Computed values

* cubic boron arsenide (No. 216), Cr replacing B (CrB), lowest-energy configuration for each charge state: HSE06 hybrid DFT (remark: not checked against measurements) transition level ε(0/-1) measured from the VBM 1.13 eV, pressure derivative of the (0/-1) level position above the valence-band maximum 6 meV/GPa, d[E_C − ε(0/-1)]/dP -13 meV/GPa
* Al7 B1 N8 (No. 8), Cr replacing Al (CrAl), ordered alloy, Wyckoff position 4b, coordinated by 4 N at an average distance of 1.90 Å: DD-RSH-CAM nearest-neighbour distance d_NN of Cr (neighbour: N), charge 0 1.91 Å, distance of the Cr atom from the lattice site, charge 0 0.12 Å, nearest-neighbour distance d_NN of Cr (neighbour: N), charge -1 2.04 Å, distance of the Cr atom from the lattice site, charge -1 0.14 Å, nearest-neighbour distance d_NN of Cr (neighbour: N), charge -2 2.06 Å, distance of the Cr atom from the lattice site, charge -2 0.32 Å
* InGaZnO4 (amorphous, quench rate = 3 K/ps), H atom (of a hydroxyl; nearest O at 0.974 and 2.02 Å; its O has Zn at 2.10 Å (which has 4 O), In at 2.17 Å (5 O), In at 2.65 Å (6 O)) at interstitial H (charge +1; as a hydroxyl; nearest metals Ga at 2.4 Å, Zn at 2.5 Å, In at 2.6 Å, In at 3.1 Å and Zn at 3.1 Å): HSE06 on r2SCAN geometries (remark: such values missed their lab check, which had only other elements; a learned potential made the glass) ²H NMR quadrupolar coupling parameter C_Q 0.275 MHz, η (EFG) 0.02
* baddeleyite-type hafnium oxide, In-N pair (InHf–NO), charge +3, spin 1/2, on the O site with 3 Hf at a mean 2.08 Å, about C1 symmetry, nucleus: Hf with 7 O at 2.03 to 2.31 Å, 3.1 Å from the atom with the most spin: DD-PBE0 on HSE06 geometries net unpaired spin inside the atomic Voronoi polyhedron 0.009 electrons
* product complex for the gas-phase ligand-exchange reaction MoH2(O)Cl2 + AlH3 → MoH3(O)Cl + AlH2Cl, spin-zero state: ωB97X-V net charge of the first reactant fragment from Hirshfeld population analysis -0.09 e
* O-vacancy center near the dielectric/semiconductor interface of HfO2/SiO2/s-Si0.5Ge0.5(001) (strained to Si), 0.3 Å into the Si0.5Ge0.5 from interface 1, the upper (001) face of Si0.5Ge0.5 against SiO2, total charge +1, reaction: Si-H-Si → Si-Si + H on a nearby anion: HSE06 + transition-state theory with a kT/h prefactor (remark: one path at one site in one model; not checked against measurements) order of magnitude, log10(k/s⁻¹), of the forward rate with zero-point vibrational energy correction at 125 °C -14.0, order of magnitude, log10(k/s⁻¹), of the forward rate with zero-point vibrational energy correction at 400 °C -2.8
* dangling Si bond with mixed Si2O back-bonding and added Cl, near the interface of HfO2/SiO2 on Si(001), d = 0.5 Å into Si, interface 4: lower Si(001)/SiO2: HISS (remark: one site in one model; the site was built around H, so may be tight; a lower structure may be missing; not checked against measurements) binding energy of Cl relative to a free Cl atom (positive if bound), charge state 0 before and after binding 4.39 eV, dissociation energy to release a free Cl atom with the Fermi level at the VBM of Si (positive if bound) 4.04 eV, E_b vs. free Cl atom (E_F at Si midgap, positive if bound) 4.39 eV, binding energy E_b with respect to a free Cl atom (E_F at the Si CBM, E_b > 0 if bound) 4.39 eV
* aqueous reaction NH2OH + H16OSi10 (SMILES O[SiH]1[SiH]2[SiH2][SiH]3[SiH2][SiH]([SiH2]2)[SiH2][SiH]1[SiH2]3) → H19NO2Si10 (SMILES NO[SiH](O)[SiH]1[SiH2][SiH]2[SiH2][SiH2][SiH2][SiH]([SiH2]2)[SiH2]1), undissociated species, c = 1 mol/L, pure H2O as implicit solvent only: LC-ωPBE-D3(BJ)/SMD//B3LYP-D4 (remark: checked against only a few measurements) free-energy change ΔG from reactants to products at 25 °C -36.9 kJ mol⁻¹
* Mo(110) (clean surface), C atom (bonded to H and 2 C, and to 2 Mo of the surface) of intact adsorbed 2,2,6,6-tetramethyl-3,5-heptanedione (enol), adsorbed at a surface density of 0.65 × 10¹⁴ per cm²: PBEsol ΔSCF on r2SCAN+rVV10 geometries (remark: its lab check passed, but had no case like this) C 1s binding energy (referenced to the Fermi level, calibrated to one measured line) 284.42 eV
* reaction NiCp2* → Ni(Cp)* + (Cp)* on Ni/Si-terminated NiSi(111) precovered with 3.9 I per nm², supercell area of 1.54 nm²: harmonic transition-state theory on RPBE//rev-vdW-DF2 (remark: the layer rearranges into a higher form than its reference, and a lower one may exist; any barrier to entering the layer is left out; DFT didn't follow the whole path; may be too fast, as any rise to the separated fragments isn't counted) log10(reaction probability per collision from the gas) at 300 °C, site blocking by the layer ignored -25.3
* ordered Mg0.125Zn0.875Se (No. 216), interstitial As atom (As_i), chemically ordered alloy, growth conditions giving the lowest formation energy, Δμ(As) = 0 eV with respect to elemental As: r2SCAN with HSE06 band edges (remark: a lower state may be missing; not checked against measurements) formation energy at the VBM for charge state +2 1.73 eV, formation energy at the VBM for charge state +1 2.07 eV, formation energy at the VBM for charge state 0 3.49 eV, formation energy at the VBM for charge state -1 5.23 eV, defect formation energy E^f for a mid-gap Fermi level 3.32 eV
* Ga1 Ni1 (No. 221), (111) cleavage, 4.07 Å × 7.05 Å simulation cell, separated along a stepped cut: RPBE on rescaled r2SCAN geometries (remark: not checked against measurements) Griffith work of fracture after relaxation (both fracture surfaces together, lowest-energy structure identified by r2SCAN) 2.08 J/m²
* the aqueous cleavage of the Si-N bond of SiF3-NHSi(CH3)3 (a cluster model of SiCN) by HF with H3O⁺, 3 further explicit waters, etchant at 1 mol/L, its parts already together, associative path: LC-ωPBE-D3(BJ)/SMD//B3LYP-D4 (remark: this method missed its lab check; the change with temperature is unreliable; another path, with a much lower barrier, may be taken instead; ωB97M-V's Si-N barriers are far below those from measured etch rates) log10 of the Eyring rate constant per bond (s⁻¹) at 80 °C and 1 M preassociated etchant 1.9
* first transition state in the aqueous cleavage of the Si-N bond of Si(NHSiH3)(OH)2-NHSiH3 (a cluster model of silicon nitride) by two HF, 3 further explicit waters, etchant at 1 mol/L, its parts already together, associative path; at this point: Si-F forms: ωB97M-V/SMD//B3LYP-D4 Wiberg bond order between the central Si and the leaving N 0.81, q_IAO(central Si) 1.85 e, net atomic charge of the leaving N from IAO population analysis -1.18 e, Si-F Wiberg bond order (forming bond) 0.18
* reaction Hf(N(CH3)2)3(NH3)* → Hf(N(CH3)2)2(NH3)* + N(CH3)2* on Hf/N-terminated HfN(100): optB88-vdW//rev-vdW-DF2 (remark: the same calculation in rev-vdW-DF2 missed its lab check) activation energy from the adsorbed reactant 0.60 eV
* monoclinic gallium oxide, Ca-In pair (CaGa–InGa), charge +1, spin 1, on the Ga site with 6 O at a mean 2.00 Å and the Ga site with 6 O at a mean 2.00 Å, about C1 symmetry, nucleus: Ga with 6 O at 1.92 to 2.08 Å, 2.08 Å from the atom with the most spin: PBEsol on HSE06 geometries (remark: the isotropic part lacks core polarization) A_iso(⁶⁹Ga) -19.2 MHz, Ga-69 dipolar hyperfine constant A_dip (A∥ = A_iso + 2A_dip) -0.16 MHz
* non-crystalline Hf2Si2O5N2, reaction Si-N + H2 → Si-H + H-N of one molecule with one Si-N bond, one 1.71 Å bond picked for low TS energy, with 2 O and 2 N on the attacked Si and 1 Si and 3 Hf on the leaving N, whose other bonds make 84°, 123° and 134° with the reacting bond: transition-state theory on r2SCAN+rVV10 (remark: not checked against measurements; a learned potential made the glass; other bonds change too; rough, as the saddle's unstable mode wasn't resolved; the attacked bond doesn't fully break; a higher saddle may lie on the way; no tunnelling or back reaction) log10 prefactor (s⁻¹, incl. ZPE term, 25 °C) 12.0, log10 prefactor (s⁻¹, incl. ZPE term, 400 °C) 12.2, log10 prefactor (s⁻¹, incl. ZPE term, 900 °C) 12.1
* AlN (aluminum nitride), Na replacing Al (NaAl), charge -1, spin 1/2, about Cs symmetry, nucleus: Al with 4 N at 1.81 to 1.91 Å, 5.12 Å from the atom with the most spin, mean of 2 alike: r2SCAN on HSE06 geometries (remark: the isotropic part lacks core polarization) isotropic ²⁷Al HFCC -2.08 MHz, ²⁷Al dipolar hyperfine coupling b (A_∥ = a_iso + 2b) 0.38 MHz
* displacement of one H2O from aqueous [Mn(H2O)6]³⁺ by SO4²⁻ to form [Mn(SO4)(H2O)5]⁺, ligand, in any protonation state: sulfate: r2SCAN-D4/SMD//B3LYP-D4 with 12 explicit outer waters (remark: the same calculation in ωB97M-V/SMD missed its lab check; the method's mean absolute error on like measurements is 2.9 log units) common logarithm of the equilibrium binding constant at 25 °C 10.1
* gas-phase dissociative ionization e⁻ + ScCl2(OtBu) → ScCl2⁺ + OtBu + 2 e⁻: CCSD(T)//ωB97X-D3(BJ) (remark: not checked against measurements) thermochemical threshold at 0 K 12.61 eV
* ordered In0.25Al0.75P (No. 215), C replacing Al (CAl), ordered alloy: HSE06 hybrid DFT (remark: this method missed its lab check) most positive thermodynamically stable charge state 1 e, lowest stable charge state -1 e
* non-crystalline MgSiO3, reaction Si-O + HBr → Si-Br + H-O of one molecule with one Si-O bond, one site chosen for a low-lying TS, bond length 1.64 Å, attacked Si neighbors: 4 O, leaving O neighbors: 2 Si + 1 Mg, angles to the bond: 124°, 130°: transition-state theory on r2SCAN+rVV10 (remark: not checked against measurements; a learned potential made the glass; other bonds change too; may be several orders of magnitude too high; the search is unsure in glasses with a metal; rough, as the saddle's unstable mode wasn't resolved; no tunnelling or back reaction) reaction rate per bond at 25 °C in equilibrium with a gas reservoir at 1 bar (log10 of the value in s⁻¹) -29.4
* amorphous In-Ga-Zn oxide (In:Ga:Zn = 3:1:1), O atom (bonded to 4 In; 3.43 Å from the defect) at an O vacancy (charge +2; the missing O was bonded to 3 In; nearest metals In at 2.2 Å, In at 2.5 Å, In at 3.1 Å, Ga at 3.5 Å and In at 3.5 Å): HSE06 on r2SCAN geometries (remark: such values missed their lab check; a learned potential made the glass) NQCC C_Q for ¹⁷O -1.87 MHz
* indium gallium oxide (amorphous, 3 In per 1 Ga), O atom (bonded to 1 In and 2 Ga at 1.83 to 2.16 Å), undefected host, quenched structure no. 7: HSE06 on r2SCAN geometries (remark: such values missed their lab check; a learned potential made the glass) NQCC C_Q for ¹⁷O -4.25 MHz